| Compound | Space group | System | Method | κL ∥ a (within one 100 nm grain) [W m-1 K-1] | Grain-interior phonon thermal conductivity parallel to b at 100 nm grain size [W m-1 K-1] | Single-grain lattice thermal conductivity κl (c axis, 100 nm grain) [W m-1 K-1] |
|---|---|---|---|---|---|---|
| AgF6FeZn | P-31c | 300 K | r2SCAN+U | 1.7 | 1.7 | 0.87 |